PET-MAD-S 1.6 (machine-learned potential) gives MgCdSeS in I41md (remark: without LO-TO splitting) a highest phonon wavenumber at q = 0 (without LO–TO splitting) of 268 cm-1.

PBEsol gives Zn3MgO4 in P-43m (at 6 GPa) (remark: without LO-TO splitting) a highest phonon wavenumber at q = 0 (without LO–TO splitting) of 564 cm-1.

MACE-MPA-0 (machine-learned potential) predicts that W2Al in I4/mmm has an incompressibility of 246 GPa.

PBEsol gives ScAuO2 in R-3m an orientationally averaged electronic relative permittivity εr,∞ of 7.726 and a polarization-averaged long-wavelength refractive index of 2.780.

r²SCAN predicts that MgZnSn2As4 in I-4 (on the lattice of MgCdSn2As4) has a calculated minimum vertical band gap of 0.306 eV.

HSE06 gives AuAg2MnS4 in I-42m a volume of 22 Å^3/atom.

MACE-MPA-0+D3(BJ) (machine-learned potential) predicts that wurtz-stannite GaCd2AgSe4 has a formation enthalpy of -0.5 eV per atom.

PBEsol on HSE06 bands + SOC gives AlBN2 in Pmc21 an electron mobility (directional average, 300 K) of 97.57 cm² V⁻¹ s⁻¹, an average electron mobility in the strained plane at 300 K of 130.3 cm² V⁻¹ s⁻¹, an electron mobility μe normal to the strain plane at 300 K of 32.15 cm² V⁻¹ s⁻¹, a μp at 300 K (isotropic average) of 56.59 cm² V⁻¹ s⁻¹, an average hole drift mobility in the plane of strain at 300 K of 73.27 cm² V⁻¹ s⁻¹ and a μh,⊥ (⊥ to strained plane, T = 300 K) of 23.23 cm² V⁻¹ s⁻¹.

PBEsol gives Cu3Ir in Pmm2 a formation enthalpy of 0.1 eV per atom.

PBEsol gives Ca2SeF2 in I4/mmm (remark: doubtful: it relaxed to a cell whose proportions differ from the given one's by over 8%) an ε(0) of 15.

r²SCAN predicts that Hf3C2 in R3m has a mean density of states in a window of roughly ±0.2 eV centred on EF of 0.527 states/eV per atom, an orientationally averaged unscreened plasma frequency of 2.868 eV, an ωp (basal plane) of 3.139 eV, an ωp ∥ c of 2.227 eV, a ρ × λ (directional average) of 21.04 10⁻¹⁶ Ω m² and a resistivity–mean free path product in the basal plane of 19.77 10⁻¹⁶ Ω m².

r²SCAN gives NaSrCaInBr6 in R3 (on the lattice of NaCaCdInBr6) an average nearest-neighbor distance of 2.890 Å and an avg. NN distance at the Sr site (6 neighbors) of 2.994 Å.